SiOCH model surface of methylated a-SiO2 (2.8 Si-CH3/nm², 1.4 OH/nm²), reaction Ru(tmm)(CO)3 → Ru(tmm)(CO)2* + CO (Ru(tmm)(CO)3 = tricarbonyl(trimethylenemethane)ruthenium) at a full inhibitor layer of tris(dimethylamino)(methyl)silane (bound by SiMe(NMe2)3 + H* → SiC5H15N2* + C2H7N; 0.7 per nm²), surface cell area 1.45 nm² by r²SCAN+rVV10 (remark: one patch of a glass that a learned potential made; the slab may have a lower form) → reacting Ru-O distance at the transition state 2.88 Å, reacting Ru-C distance at the transition state 3.06 Å
hexagonal cadmium sulfide, Si replacing S (Si_S) by DFT-HSE06 → distance from the Si atom to its nearest neighbour, Cd (charge -1) 2.49 Å, displacement of the Si atom from the lattice site (charge -1) 0.08 Å
wurtzite-type AlN with calcium substituted on 8.33% and vanadium on 4.17% of the cation sites, σ = 0, single SQS configuration, Al42Ca4V2N48 by DFT-r2SCAN (remark: the same calculation in r2SCAN+rVV10 missed its lab check) → optical permittivity perpendicular to c 4.61, optical permittivity along c 4.83
As substituting for Si at the Σ5 (210)[001] symmetric tilt grain boundary in diamond-cubic Si, substituting on the most compressed Si site, charge +1, one solute atom per 0.99 nm² by DFT-r2SCAN (remark: not checked against measurements; no finite-size charge correction) → segregation energy from a substitutional site in bulk Si (negative if bound) -0.06 eV
IGZO [P2/m, monoclinic], Se replacing O (Se_O), cation-ordered model, O sublattice site surrounded by 2 Ga + 2 Zn at 2.03 Å on average, spin moment 1 μB at charge +1 and 0 μB at charge 0, higher-energy local minimum at charge 0 by HSE06 + one-dimensional multiphonon theory (remark: one charge is never the lowest (negative U); depends on where the coupling is taken; such values missed their lab check badly, and real capture can be far faster) → direct multiphonon capture cross-section at 300 K (hole capture at charge 0) 4.1e-16 cm², direct multiphonon capture cross-section at 150 K (hole capture at charge 0) 2.9e-16 cm², direct multiphonon capture cross-section at 450 K (hole capture at charge 0) 6.1e-16 cm², direct multiphonon capture coefficient at 300 K (hole capture at charge 0) 3.4e-09 cm³/s, activation energy of the capture cross-section near 300 K (hole capture at charge 0) 0.02 eV
gaseous Zr(NMe2)2(OH), name: bis(dimethylamido)(hydroxo)zirconium by ωB97M-V//ωB97X-D3(BJ) (remark: not checked against measurements) → vertical ionization energy 5.59 eV, adiabatic ionization energy 5.49 eV, vertical electron affinity 0.00 eV, adiabatic electron affinity 0.15 eV, anion vertical detachment energy 0.36 eV
the gas-phase dissociative ionization e⁻ + CBrI → CI⁺ + Br + 2 e⁻ by CCSD(T)//ωB97X-D3(BJ) → thermochemical threshold energy at 0 K 11.05 eV
YPd2In [Fm-3m], r2SCAN structure by DFT-r2SCAN (remark: the lattice has imaginary phonons at 295 K in one or more functionals) → ballistic conductance per area (across the (001) plane) 0.671 ×10¹⁵ S/m², ballistic conductance per area (across the (110) plane) 0.715 ×10¹⁵ S/m², ballistic conductance per area (across the (111) plane) 0.753 ×10¹⁵ S/m²